Computed values

At the DFT (r2SCAN) level, tetragonal ZnTi3 (space group I4/mmm) shows an imaginary part of the interband dielectric function at 0.5 eV of 67, an imaginary part of the interband dielectric function at 0.75 eV of 50, an imaginary part of the interband dielectric function at 1 eV of 44, an imaginary part of the interband dielectric function at 1.25 eV of 35, an imaginary part of the interband dielectric function at 1.5 eV of 31 and an imaginary part of the interband dielectric function at 2 eV of 26.

According to hybrid DFT (HSE06), rhombohedral CaPbC2O6 (space group R-3) has a calculated VBM–CBM gap of 5.62 eV.

At the DFT (r2SCAN) level, MgCuAs (space group Pnma) shows a Bader volume averaged over Mg sites of 6.1 Å³, a Bader volume averaged over Cu sites of 14.1 Å³ and a Bader volume averaged over As sites of 28.7 Å³.

At the DFT (r2SCAN) level, tetragonal AlTiIr2 (space group I4/mmm) shows a number of electrons in occupied 5d states per Ir atom of 8.1, an iridium 5d band centre (filled states only, Fermi level at zero) of -3.62 eV, a number of electrons in occupied 3d states per Ti atom of 2.8, a titanium 3d band centre (filled states only, Fermi level at zero) of -3.30 eV, a number of electrons in occupied 3p states per Al atom of 2.4 and an aluminum 3p band centre (filled states only, Fermi level at zero) of -4.53 eV.

According to DFT (r2SCAN), orthorhombic YCaSi3 (space group Cmcm) has a hyperbolic bandwidth of 0.00 eV and a mean interband ε″ (800–2500 nm) of 35.

At the DFT (r2SCAN) level, RhPd8Ag2 (space group C2/m) shows a heat of formation of 0.01 eV/atom.

At the DFT (r2SCAN) level, the 237Np Mössbauer resonance in triclinic Np6KO18 (space group P1) shows an average isomer shift relative to NpAl2 of -52 mm/s.

According to DFT (r2SCAN), monoclinic ThBaRb2O4 (space group P2/m) has an electron effective mass me* along the b direction of 0.58 m0, an electron mass 15° off the ab-plane normal of 0.59 m0 and an electron effective mass at 15° from the a axis of 0.64 m0.